Relaxed structures from a DFT study of an adlayer of NH3 on Al-terminated NiAl(100)

They can include metastable forms and reference structures, such as a clean host or a free molecule. Learned potentials proposed many of the starting structures, and made any amorphous part.

A slab (Al48H3NNi36), relaxed in rev-vdW-DF2 with the first 48 atoms held:
88
Lattice="10.3862 0 0 -3.9947 9.5872 0 0 0 25" pbc="T T F"
Al 1.997 0.4 6
Al 5.992 1.198 6
Al -0.399 1.997 6
Al 3.595 2.796 6
Al 7.59 3.595 6
Al 1.198 4.394 6
Al 5.193 5.193 6
Al -1.198 5.992 6
Al 2.796 6.791 6
Al 6.791 7.59 6
Al 0.399 8.389 6
Al 4.394 9.188 6
Ni 0 0 7.44
Ni 3.995 0.799 7.44
Ni 7.989 1.598 7.44
Ni 1.598 2.397 7.44
Ni 5.593 3.196 7.44
Ni -0.799 3.995 7.44
Ni 3.196 4.794 7.44
Ni 7.19 5.593 7.44
Ni 0.799 6.392 7.44
Ni 4.794 7.19 7.44
Ni -1.598 7.989 7.44
Ni 2.397 8.788 7.44
Al 1.997 0.4 8.881
Al 5.992 1.198 8.881
Al -0.399 1.997 8.881
Al 3.595 2.796 8.881
Al 7.59 3.595 8.881
Al 1.198 4.394 8.881
Al 5.193 5.193 8.881
Al -1.198 5.992 8.881
Al 2.796 6.791 8.881
Al 6.791 7.59 8.881
Al 0.399 8.389 8.881
Al 4.394 9.188 8.881
Ni 0 0 10.321
Ni 3.995 0.799 10.321
Ni 7.989 1.598 10.321
Ni 1.598 2.397 10.321
Ni 5.593 3.196 10.321
Ni -0.799 3.995 10.321
Ni 3.196 4.794 10.321
Ni 7.19 5.593 10.321
Ni 0.799 6.392 10.321
Ni 4.794 7.19 10.321
Ni -1.598 7.989 10.321
Ni 2.397 8.788 10.321
Al 1.994 0.385 11.775
Al 5.994 1.197 11.752
Al -0.397 2.015 11.777
Al 3.589 2.8 11.759
Al 7.598 3.604 11.774
Al 1.202 4.391 11.791
Al 5.206 5.202 11.775
Al -1.197 5.99 11.766
Al 2.781 6.782 11.777
Al 6.784 7.594 11.784
Al 0.395 8.379 11.774
Al 4.398 9.184 11.764
Ni -0.013 0.038 13.248
Ni 4 0.807 13.199
Ni 7.986 1.593 13.211
Ni 5.588 3.188 13.198
Ni 3.239 4.79 13.25
Ni 2.4 8.793 13.213
Ni 1.617 2.358 13.254
Ni -0.804 4.032 13.302
Ni 7.22 5.605 13.283
Ni 0.763 6.383 13.297
Ni 4.754 7.188 13.252
Ni -1.598 7.957 13.278
Al 2.014 0.365 14.643
Al 5.991 1.2 14.609
Al -0.409 2.026 14.636
Al 3.619 2.781 14.617
Al 7.553 3.551 14.618
Al 1.255 4.358 14.623
Al 5.23 5.189 14.641
Al 2.765 6.787 14.638
Al 6.738 7.627 14.614
Al 0.425 8.439 14.616
Al 4.376 9.2 14.617
Al -1.205 5.999 14.664
N -1.228 6.023 16.702
H -2.058 5.532 17.062
H -0.39 5.561 17.082
H -1.247 6.991 17.051

A slab (Al48H6N2Ni36), relaxed in rev-vdW-DF2 with the first 48 atoms held:
92
Lattice="10.3862 0 0 -3.9947 9.5872 0 0 0 25" pbc="T T F"
Al 1.997 0.4 6
Al 5.992 1.198 6
Al -0.399 1.997 6
Al 3.595 2.796 6
Al 7.59 3.595 6
Al 1.198 4.394 6
Al 5.193 5.193 6
Al -1.198 5.992 6
Al 2.796 6.791 6
Al 6.791 7.59 6
Al 0.399 8.389 6
Al 4.394 9.188 6
Ni 0 0 7.44
Ni 3.995 0.799 7.44
Ni 7.989 1.598 7.44
Ni 1.598 2.397 7.44
Ni 5.593 3.196 7.44
Ni -0.799 3.995 7.44
Ni 3.196 4.794 7.44
Ni 7.19 5.593 7.44
Ni 0.799 6.392 7.44
Ni 4.794 7.19 7.44
Ni -1.598 7.989 7.44
Ni 2.397 8.788 7.44
Al 1.997 0.4 8.881
Al 5.992 1.198 8.881
Al -0.399 1.997 8.881
Al 3.595 2.796 8.881
Al 7.59 3.595 8.881
Al 1.198 4.394 8.881
Al 5.193 5.193 8.881
Al -1.198 5.992 8.881
Al 2.796 6.791 8.881
Al 6.791 7.59 8.881
Al 0.399 8.389 8.881
Al 4.394 9.188 8.881
Ni 0 0 10.321
Ni 3.995 0.799 10.321
Ni 7.989 1.598 10.321
Ni 1.598 2.397 10.321
Ni 5.593 3.196 10.321
Ni -0.799 3.995 10.321
Ni 3.196 4.794 10.321
Ni 7.19 5.593 10.321
Ni 0.799 6.392 10.321
Ni 4.794 7.19 10.321
Ni -1.598 7.989 10.321
Ni 2.397 8.788 10.321
Al -1.205 5.995 11.747
Al 4.4 9.183 11.747
Al 1.979 0.372 11.777
Al 5.981 1.205 11.758
Al -0.401 2.002 11.772
Al 3.595 2.796 11.752
Al 7.592 3.593 11.774
Al 1.209 4.386 11.758
Al 5.212 5.221 11.777
Al 2.793 6.792 11.774
Al 6.79 7.589 11.807
Al 0.405 8.389 11.772
Ni 3.956 0.797 13.208
Ni 7.98 1.566 13.214
Ni 1.611 2.36 13.208
Ni 5.58 3.231 13.202
Ni -0.791 4.029 13.22
Ni 3.233 4.795 13.202
Ni 0.773 6.371 13.214
Ni 2.425 8.809 13.22
Ni 10.33 0.031 13.287
Ni 7.246 5.562 13.296
Ni 4.744 7.231 13.296
Ni -1.547 7.949 13.287
Al 1.972 0.361 14.641
Al 5.935 1.237 14.583
Al -0.391 2.079 14.634
Al 3.596 2.797 14.6
Al 7.58 3.511 14.64
Al 1.256 4.357 14.583
Al 5.215 5.226 14.638
Al -1.163 5.971 14.633
Al 2.722 6.749 14.64
Al 6.793 7.593 14.623
Al 0.472 8.428 14.634
Al 4.361 9.213 14.633
N -1.097 5.942 16.666
N 4.309 9.263 16.666
H 8.27 0.65 16.998
H -1.236 4.983 17.015
H -0.186 6.288 16.998
H 3.477 8.765 17.015
H -1.839 6.544 17.052
H 5.15 8.811 17.053

A slab (Al48H6N2Ni36), relaxed in rev-vdW-DF2 with the first 48 atoms held:
92
Lattice="10.3862 0 0 -3.9947 9.5872 0 0 0 25" pbc="T T F"
Al 1.997 0.4 6
Al 5.992 1.198 6
Al -0.399 1.997 6
Al 3.595 2.796 6
Al 7.59 3.595 6
Al 1.198 4.394 6
Al 5.193 5.193 6
Al -1.198 5.992 6
Al 2.796 6.791 6
Al 6.791 7.59 6
Al 0.399 8.389 6
Al 4.394 9.188 6
Ni 0 0 7.44
Ni 3.995 0.799 7.44
Ni 7.989 1.598 7.44
Ni 1.598 2.397 7.44
Ni 5.593 3.196 7.44
Ni -0.799 3.995 7.44
Ni 3.196 4.794 7.44
Ni 7.19 5.593 7.44
Ni 0.799 6.392 7.44
Ni 4.794 7.19 7.44
Ni -1.598 7.989 7.44
Ni 2.397 8.788 7.44
Al 1.997 0.4 8.881
Al 5.992 1.198 8.881
Al -0.399 1.997 8.881
Al 3.595 2.796 8.881
Al 7.59 3.595 8.881
Al 1.198 4.394 8.881
Al 5.193 5.193 8.881
Al -1.198 5.992 8.881
Al 2.796 6.791 8.881
Al 6.791 7.59 8.881
Al 0.399 8.389 8.881
Al 4.394 9.188 8.881
Ni 0 0 10.321
Ni 3.995 0.799 10.321
Ni 7.989 1.598 10.321
Ni 1.598 2.397 10.321
Ni 5.593 3.196 10.321
Ni -0.799 3.995 10.321
Ni 3.196 4.794 10.321
Ni 7.19 5.593 10.321
Ni 0.799 6.392 10.321
Ni 4.794 7.19 10.321
Ni -1.598 7.989 10.321
Ni 2.397 8.788 10.321
Al -0.406 2.002 11.747
Al 5.2 5.189 11.747
Al 2.008 0.393 11.758
Al 6.011 1.226 11.777
Al 3.591 2.796 11.772
Al 7.59 3.595 11.807
Al 1.202 4.393 11.773
Al -1.217 5.964 11.777
Al 2.786 6.799 11.758
Al 6.789 7.593 11.774
Al 0.4 8.389 11.753
Al 4.396 9.184 11.773
Ni 0.009 0.033 13.216
Ni 4.034 0.801 13.206
Ni 1.571 2.377 13.217
Ni 3.222 4.814 13.214
Ni 0.761 6.39 13.204
Ni 4.785 7.157 13.218
Ni -1.585 7.954 13.204
Ni 2.384 8.824 13.207
Ni 8.046 1.567 13.29
Ni 5.542 3.236 13.289
Ni -0.749 3.955 13.293
Ni 7.134 5.623 13.294
Al 2.055 0.362 14.583
Al 6.017 1.235 14.64
Al -0.365 1.974 14.633
Al 3.522 2.756 14.636
Al 7.589 3.594 14.624
Al 1.272 4.435 14.638
Al 5.157 5.214 14.633
Al -1.222 5.958 14.639
Al 2.739 6.828 14.583
Al 6.8 7.673 14.639
Al 0.399 8.388 14.6
Al 4.386 9.105 14.636
N -0.307 1.933 16.666
N 5.094 5.246 16.666
H -0.35 0.961 17.005
H 0.564 2.365 17.007
H 4.191 4.88 17
H 5.21 6.209 17.013
H 9.279 2.454 17.053
H 5.85 4.662 17.053

A slab (Al48H6N2Ni36), relaxed in rev-vdW-DF2 with the first 48 atoms held:
92
Lattice="10.3862 0 0 -3.9947 9.5872 0 0 0 25" pbc="T T F"
Al 1.997 0.4 6
Al 5.992 1.198 6
Al -0.399 1.997 6
Al 3.595 2.796 6
Al 7.59 3.595 6
Al 1.198 4.394 6
Al 5.193 5.193 6
Al -1.198 5.992 6
Al 2.796 6.791 6
Al 6.791 7.59 6
Al 0.399 8.389 6
Al 4.394 9.188 6
Ni 0 0 7.44
Ni 3.995 0.799 7.44
Ni 7.989 1.598 7.44
Ni 1.598 2.397 7.44
Ni 5.593 3.196 7.44
Ni -0.799 3.995 7.44
Ni 3.196 4.794 7.44
Ni 7.19 5.593 7.44
Ni 0.799 6.392 7.44
Ni 4.794 7.19 7.44
Ni -1.598 7.989 7.44
Ni 2.397 8.788 7.44
Al 1.997 0.4 8.881
Al 5.992 1.198 8.881
Al -0.399 1.997 8.881
Al 3.595 2.796 8.881
Al 7.59 3.595 8.881
Al 1.198 4.394 8.881
Al 5.193 5.193 8.881
Al -1.198 5.992 8.881
Al 2.796 6.791 8.881
Al 6.791 7.59 8.881
Al 0.399 8.389 8.881
Al 4.394 9.188 8.881
Ni 0 0 10.321
Ni 3.995 0.799 10.321
Ni 7.989 1.598 10.321
Ni 1.598 2.397 10.321
Ni 5.593 3.196 10.321
Ni -0.799 3.995 10.321
Ni 3.196 4.794 10.321
Ni 7.19 5.593 10.321
Ni 0.799 6.392 10.321
Ni 4.794 7.19 10.321
Ni -1.598 7.989 10.321
Ni 2.397 8.788 10.321
Al 7.593 3.594 11.741
Al 0.402 8.387 11.741
Al 1.985 0.408 11.767
Al 5.994 1.197 11.776
Al -0.39 1.991 11.775
Al 3.608 2.787 11.774
Al 1.188 4.401 11.777
Al 5.181 5.202 11.767
Al -1.196 5.99 11.768
Al 2.806 6.785 11.775
Al 6.799 7.584 11.774
Al 4.379 9.198 11.777
Ni 3.985 0.76 13.23
Ni 1.629 2.433 13.24
Ni 5.624 3.22 13.228
Ni -0.825 3.979 13.242
Ni 3.175 4.751 13.238
Ni 7.182 5.564 13.219
Ni 0.804 6.421 13.24
Ni 4.82 7.23 13.239
Ni -1.574 8.008 13.218
Ni 6.365 9.548 13.238
Ni 7.995 1.637 13.251
Ni 2.363 8.768 13.253
Al 1.96 0.418 14.596
Al 5.985 1.204 14.602
Al -0.359 1.976 14.608
Al 7.588 3.608 14.62
Al 5.162 5.22 14.596
Al -1.205 5.998 14.586
Al 2.832 6.762 14.607
Al 0.387 8.385 14.619
Al 4.353 9.216 14.649
Al 3.649 2.761 14.657
Al 1.16 4.42 14.658
Al 6.841 7.557 14.666
N 7.564 3.642 16.658
N 0.35 8.394 16.658
H 6.804 3.043 17.011
H 8.457 3.297 17.038
H 7.415 4.604 16.995
H 0.993 7.684 17.035
H -0.6 8.19 16.997
H 0.639 9.319 17.011

A slab (Al48H6N2Ni36), relaxed in rev-vdW-DF2 with the first 48 atoms held:
92
Lattice="10.3862 0 0 -3.9947 9.5872 0 0 0 25" pbc="T T F"
Al 1.997 0.4 6
Al 5.992 1.198 6
Al -0.399 1.997 6
Al 3.595 2.796 6
Al 7.59 3.595 6
Al 1.198 4.394 6
Al 5.193 5.193 6
Al -1.198 5.992 6
Al 2.796 6.791 6
Al 6.791 7.59 6
Al 0.399 8.389 6
Al 4.394 9.188 6
Ni 0 0 7.44
Ni 3.995 0.799 7.44
Ni 7.989 1.598 7.44
Ni 1.598 2.397 7.44
Ni 5.593 3.196 7.44
Ni -0.799 3.995 7.44
Ni 3.196 4.794 7.44
Ni 7.19 5.593 7.44
Ni 0.799 6.392 7.44
Ni 4.794 7.19 7.44
Ni -1.598 7.989 7.44
Ni 2.397 8.788 7.44
Al 1.997 0.4 8.881
Al 5.992 1.198 8.881
Al -0.399 1.997 8.881
Al 3.595 2.796 8.881
Al 7.59 3.595 8.881
Al 1.198 4.394 8.881
Al 5.193 5.193 8.881
Al -1.198 5.992 8.881
Al 2.796 6.791 8.881
Al 6.791 7.59 8.881
Al 0.399 8.389 8.881
Al 4.394 9.188 8.881
Ni 0 0 10.321
Ni 3.995 0.799 10.321
Ni 7.989 1.598 10.321
Ni 1.598 2.397 10.321
Ni 5.593 3.196 10.321
Ni -0.799 3.995 10.321
Ni 3.196 4.794 10.321
Ni 7.19 5.593 10.321
Ni 0.799 6.392 10.321
Ni 4.794 7.19 10.321
Ni -1.598 7.989 10.321
Ni 2.397 8.788 10.321
Al 5.994 1.196 11.741
Al -1.195 5.99 11.741
Al 2.006 0.394 11.774
Al -0.414 2.007 11.777
Al 3.583 2.805 11.767
Al 7.592 3.594 11.776
Al 1.208 4.388 11.775
Al 5.206 5.184 11.774
Al 2.786 6.798 11.776
Al 6.779 7.598 11.767
Al 0.402 8.387 11.768
Al 4.404 9.182 11.775
Ni 0.026 0.04 13.238
Ni 4.018 0.817 13.219
Ni 1.571 2.358 13.238
Ni 5.583 3.156 13.23
Ni 3.227 4.829 13.239
Ni 7.223 5.617 13.23
Ni 0.774 6.375 13.24
Ni 4.773 7.148 13.239
Ni -1.606 7.961 13.219
Ni 2.402 8.818 13.24
Ni 7.955 1.577 13.252
Ni -0.793 4.035 13.252
Al 5.98 1.194 14.62
Al -0.442 2.025 14.648
Al 3.558 2.815 14.597
Al 7.583 3.6 14.602
Al 1.239 4.372 14.607
Al -1.199 6.005 14.62
Al 6.76 7.617 14.597
Al 0.393 8.393 14.586
Al 4.43 9.159 14.607
Al 2.047 0.367 14.666
Al 5.247 5.157 14.656
Al 2.758 6.817 14.658
N 5.942 1.201 16.658
N -1.22 6.037 16.658
H 6.582 0.488 17.036
H 4.991 1 16.997
H 6.234 2.125 17.012
H -1.958 5.41 17.012
H -0.315 5.724 17.036
H -1.403 6.992 16.997

A slab (Al48H9N3Ni36), relaxed in rev-vdW-DF2 with the first 48 atoms held:
96
Lattice="10.3862 0 0 -3.9947 9.5872 0 0 0 25" pbc="T T F"
Al 1.997 0.4 6
Al 5.992 1.198 6
Al -0.399 1.997 6
Al 3.595 2.796 6
Al 7.59 3.595 6
Al 1.198 4.394 6
Al 5.193 5.193 6
Al -1.198 5.992 6
Al 2.796 6.791 6
Al 6.791 7.59 6
Al 0.399 8.389 6
Al 4.394 9.188 6
Ni 0 0 7.44
Ni 3.995 0.799 7.44
Ni 7.989 1.598 7.44
Ni 1.598 2.397 7.44
Ni 5.593 3.196 7.44
Ni -0.799 3.995 7.44
Ni 3.196 4.794 7.44
Ni 7.19 5.593 7.44
Ni 0.799 6.392 7.44
Ni 4.794 7.19 7.44
Ni -1.598 7.989 7.44
Ni 2.397 8.788 7.44
Al 1.997 0.4 8.881
Al 5.992 1.198 8.881
Al -0.399 1.997 8.881
Al 3.595 2.796 8.881
Al 7.59 3.595 8.881
Al 1.198 4.394 8.881
Al 5.193 5.193 8.881
Al -1.198 5.992 8.881
Al 2.796 6.791 8.881
Al 6.791 7.59 8.881
Al 0.399 8.389 8.881
Al 4.394 9.188 8.881
Ni 0 0 10.321
Ni 3.995 0.799 10.321
Ni 7.989 1.598 10.321
Ni 1.598 2.397 10.321
Ni 5.593 3.196 10.321
Ni -0.799 3.995 10.321
Ni 3.196 4.794 10.321
Ni 7.19 5.593 10.321
Ni 0.799 6.392 10.321
Ni 4.794 7.19 10.321
Ni -1.598 7.989 10.321
Ni 2.397 8.788 10.321
Al 3.593 2.793 11.734
Al -1.2 5.988 11.735
Al 4.392 9.184 11.737
Al 1.989 0.389 11.775
Al 5.991 1.193 11.77
Al -0.387 2.017 11.771
Al 7.583 3.583 11.776
Al 1.195 4.391 11.774
Al 5.204 5.211 11.77
Al 2.788 6.779 11.777
Al 6.787 7.587 11.769
Al 0.413 8.406 11.771
Ni 10.346 0.021 13.213
Ni 3.957 0.833 13.238
Ni 8.025 1.567 13.216
Ni 1.648 2.373 13.246
Ni 5.552 3.214 13.207
Ni -0.841 4.032 13.248
Ni 3.231 4.76 13.215
Ni 7.236 5.571 13.239
Ni 0.754 6.412 13.216
Ni 4.754 7.223 13.245
Ni -1.565 7.959 13.207
Ni 2.444 8.763 13.248
Al 5.995 1.202 14.57
Al -0.353 2.065 14.626
Al 3.606 2.803 14.61
Al 1.201 4.399 14.577
Al 5.24 5.258 14.63
Al -1.196 6.005 14.61
Al 6.793 7.595 14.568
Al 0.44 8.459 14.629
Al 4.402 9.196 14.611
Al 1.944 0.313 14.662
Al 7.529 3.513 14.662
Al 2.739 6.704 14.659
N 3.637 2.83 16.644
N -1.182 6.044 16.644
N 4.432 9.228 16.646
H 7.942 0.483 16.99
H 3.211 1.969 17.02
H 4.609 2.895 16.98
H 3.106 3.643 16.992
H -1.788 5.302 17.021
H -0.222 5.898 16.99
H -1.524 6.957 16.98
H 3.959 8.395 17.025
H 5.406 9.241 16.982

A slab (Al48H9N3Ni36), relaxed in rev-vdW-DF2 with the first 48 atoms held:
96
Lattice="10.3862 0 0 -3.9947 9.5872 0 0 0 25" pbc="T T F"
Al 1.997 0.4 6
Al 5.992 1.198 6
Al -0.399 1.997 6
Al 3.595 2.796 6
Al 7.59 3.595 6
Al 1.198 4.394 6
Al 5.193 5.193 6
Al -1.198 5.992 6
Al 2.796 6.791 6
Al 6.791 7.59 6
Al 0.399 8.389 6
Al 4.394 9.188 6
Ni 0 0 7.44
Ni 3.995 0.799 7.44
Ni 7.989 1.598 7.44
Ni 1.598 2.397 7.44
Ni 5.593 3.196 7.44
Ni -0.799 3.995 7.44
Ni 3.196 4.794 7.44
Ni 7.19 5.593 7.44
Ni 0.799 6.392 7.44
Ni 4.794 7.19 7.44
Ni -1.598 7.989 7.44
Ni 2.397 8.788 7.44
Al 1.997 0.4 8.881
Al 5.992 1.198 8.881
Al -0.399 1.997 8.881
Al 3.595 2.796 8.881
Al 7.59 3.595 8.881
Al 1.198 4.394 8.881
Al 5.193 5.193 8.881
Al -1.198 5.992 8.881
Al 2.796 6.791 8.881
Al 6.791 7.59 8.881
Al 0.399 8.389 8.881
Al 4.394 9.188 8.881
Ni 0 0 10.321
Ni 3.995 0.799 10.321
Ni 7.989 1.598 10.321
Ni 1.598 2.397 10.321
Ni 5.593 3.196 10.321
Ni -0.799 3.995 10.321
Ni 3.196 4.794 10.321
Ni 7.19 5.593 10.321
Ni 0.799 6.392 10.321
Ni 4.794 7.19 10.321
Ni -1.598 7.989 10.321
Ni 2.397 8.788 10.321
Al 3.597 2.8 11.733
Al -1.195 5.995 11.737
Al 4.396 9.191 11.737
Al 1.986 0.382 11.77
Al 5.997 1.201 11.772
Al -0.393 2.011 11.777
Al 7.578 3.576 11.771
Al 1.199 4.399 11.773
Al 5.2 5.204 11.775
Al 2.783 6.772 11.771
Al 6.793 7.594 11.767
Al 0.409 8.4 11.776
Ni 10.343 0.024 13.239
Ni 3.961 0.832 13.208
Ni 1.641 2.378 13.209
Ni 5.544 3.217 13.24
Ni -0.837 4.028 13.22
Ni 3.235 4.756 13.241
Ni 7.229 5.574 13.208
Ni 4.761 7.218 13.209
Ni -1.56 7.959 13.239
Ni 2.441 8.765 13.22
Ni 8.032 1.563 13.252
Ni 0.75 6.418 13.252
Al 1.954 0.334 14.631
Al 5.989 1.194 14.574
Al 3.589 2.786 14.61
Al 7.539 3.531 14.628
Al 1.195 4.39 14.575
Al -1.211 5.987 14.611
Al 2.756 6.72 14.627
Al 6.788 7.587 14.565
Al 4.394 9.175 14.611
Al -0.338 2.081 14.659
Al 5.249 5.276 14.663
Al 0.452 8.478 14.66
N 3.566 2.752 16.643
N -1.246 5.962 16.646
N 4.381 9.135 16.646
H 9.005 0.272 17.022
H 3.986 1.875 16.984
H 2.596 2.816 16.984
H 4.104 3.547 17.019
H -0.694 5.165 16.996
H -2.216 5.87 16.979
H -0.845 6.834 17.022
H 4.695 8.213 16.981
H 3.426 9.311 16.993

A slab (Al48H9N3Ni36), relaxed in rev-vdW-DF2 with the first 48 atoms held:
96
Lattice="10.3862 0 0 -3.9947 9.5872 0 0 0 25" pbc="T T F"
Al 1.997 0.4 6
Al 5.992 1.198 6
Al -0.399 1.997 6
Al 3.595 2.796 6
Al 7.59 3.595 6
Al 1.198 4.394 6
Al 5.193 5.193 6
Al -1.198 5.992 6
Al 2.796 6.791 6
Al 6.791 7.59 6
Al 0.399 8.389 6
Al 4.394 9.188 6
Ni 0 0 7.44
Ni 3.995 0.799 7.44
Ni 7.989 1.598 7.44
Ni 1.598 2.397 7.44
Ni 5.593 3.196 7.44
Ni -0.799 3.995 7.44
Ni 3.196 4.794 7.44
Ni 7.19 5.593 7.44
Ni 0.799 6.392 7.44
Ni 4.794 7.19 7.44
Ni -1.598 7.989 7.44
Ni 2.397 8.788 7.44
Al 1.997 0.4 8.881
Al 5.992 1.198 8.881
Al -0.399 1.997 8.881
Al 3.595 2.796 8.881
Al 7.59 3.595 8.881
Al 1.198 4.394 8.881
Al 5.193 5.193 8.881
Al -1.198 5.992 8.881
Al 2.796 6.791 8.881
Al 6.791 7.59 8.881
Al 0.399 8.389 8.881
Al 4.394 9.188 8.881
Ni 0 0 10.321
Ni 3.995 0.799 10.321
Ni 7.989 1.598 10.321
Ni 1.598 2.397 10.321
Ni 5.593 3.196 10.321
Ni -0.799 3.995 10.321
Ni 3.196 4.794 10.321
Ni 7.19 5.593 10.321
Ni 0.799 6.392 10.321
Ni 4.794 7.19 10.321
Ni -1.598 7.989 10.321
Ni 2.397 8.788 10.321
Al 3.592 2.791 11.743
Al 1.975 0.366 11.768
Al 5.976 1.199 11.756
Al -0.408 1.994 11.785
Al 7.597 3.59 11.758
Al 1.204 4.38 11.756
Al 5.213 5.223 11.759
Al -1.205 6.014 11.752
Al 2.789 6.795 11.758
Al 6.799 7.602 11.817
Al 0.399 8.38 11.786
Al 4.418 9.19 11.752
Ni 3.938 0.794 13.203
Ni 7.949 1.561 13.232
Ni 1.615 2.343 13.203
Ni 5.59 3.23 13.154
Ni -0.801 4.04 13.181
Ni 3.228 4.805 13.153
Ni 0.78 6.34 13.232
Ni 2.439 8.803 13.18
Ni 7.231 5.571 13.252
Ni 4.758 7.219 13.252
Ni 10.357 0.044 13.364
Ni -1.545 7.979 13.364
Al 1.996 0.398 14.639
Al 5.897 1.229 14.597
Al -0.434 2.119 14.648
Al 3.632 2.852 14.564
Al 7.556 3.531 14.605
Al 1.263 4.318 14.598
Al 5.21 5.218 14.629
Al -1.179 5.964 14.627
Al 2.75 6.735 14.605
Al 0.526 8.404 14.648
Al 4.36 9.195 14.627
Al 6.77 7.559 14.66
N 2.125 0.59 16.662
N -1.113 5.804 16.654
N 4.185 9.192 16.654
H -0.95 4.821 16.922
H 3.215 8.962 16.92
H 3.113 0.547 16.955
H 8.417 0.533 17.033
H 1.728 1.496 16.954
H -0.349 6.383 17.031
H -2.008 6.118 17.057
H 4.82 8.487 17.057
H -2.392 9.416 17.121

A slab (Al48H9N3Ni36), relaxed in rev-vdW-DF2 with the first 48 atoms held:
96
Lattice="10.3862 0 0 -3.9947 9.5872 0 0 0 25" pbc="T T F"
Al 1.997 0.4 6
Al 5.992 1.198 6
Al -0.399 1.997 6
Al 3.595 2.796 6
Al 7.59 3.595 6
Al 1.198 4.394 6
Al 5.193 5.193 6
Al -1.198 5.992 6
Al 2.796 6.791 6
Al 6.791 7.59 6
Al 0.399 8.389 6
Al 4.394 9.188 6
Ni 0 0 7.44
Ni 3.995 0.799 7.44
Ni 7.989 1.598 7.44
Ni 1.598 2.397 7.44
Ni 5.593 3.196 7.44
Ni -0.799 3.995 7.44
Ni 3.196 4.794 7.44
Ni 7.19 5.593 7.44
Ni 0.799 6.392 7.44
Ni 4.794 7.19 7.44
Ni -1.598 7.989 7.44
Ni 2.397 8.788 7.44
Al 1.997 0.4 8.881
Al 5.992 1.198 8.881
Al -0.399 1.997 8.881
Al 3.595 2.796 8.881
Al 7.59 3.595 8.881
Al 1.198 4.394 8.881
Al 5.193 5.193 8.881
Al -1.198 5.992 8.881
Al 2.796 6.791 8.881
Al 6.791 7.59 8.881
Al 0.399 8.389 8.881
Al 4.394 9.188 8.881
Ni 0 0 10.321
Ni 3.995 0.799 10.321
Ni 7.989 1.598 10.321
Ni 1.598 2.397 10.321
Ni 5.593 3.196 10.321
Ni -0.799 3.995 10.321
Ni 3.196 4.794 10.321
Ni 7.19 5.593 10.321
Ni 0.799 6.392 10.321
Ni 4.794 7.19 10.321
Ni -1.598 7.989 10.321
Ni 2.397 8.788 10.321
Al 5.994 1.197 11.749
Al 7.612 3.606 11.748
Al 0.398 8.364 11.748
Al 1.984 0.41 11.763
Al -0.391 2.004 11.776
Al 3.605 2.79 11.769
Al 1.177 4.408 11.767
Al 5.179 5.201 11.763
Al -1.198 5.992 11.806
Al 2.794 6.78 11.776
Al 6.812 7.576 11.761
Al 4.382 9.196 11.758
Ni 3.991 0.751 13.181
Ni 7.99 1.624 13.208
Ni 1.624 2.448 13.231
Ni 5.635 3.218 13.181
Ni 3.158 4.75 13.232
Ni 7.153 5.562 13.248
Ni 4.823 7.226 13.187
Ni -1.584 8.036 13.248
Ni 2.373 8.778 13.207
Ni 6.37 9.546 13.188
Ni -0.8 3.985 13.328
Ni 0.808 6.396 13.328
Al 5.993 1.198 14.55
Al 1.956 0.463 14.608
Al -0.392 1.922 14.608
Al 3.697 2.729 14.642
Al 7.579 3.588 14.616
Al 1.198 4.394 14.642
Al 5.119 5.207 14.608
Al 2.869 6.813 14.608
Al 6.809 7.578 14.634
Al 0.402 8.402 14.616
Al 4.363 9.208 14.639
Al -1.246 6.023 14.654
N 7.429 3.553 16.648
N 0.378 8.551 16.648
N 1.364 4.284 16.669
H 6.451 3.375 16.924
H 0.162 9.521 16.925
H 8.023 2.807 17.039
H 1.341 3.297 16.97
H 7.728 4.463 17.032
H 2.256 4.703 16.971
H -0.344 7.921 17.031
H 1.296 8.293 17.038
H 0.584 4.791 17.113
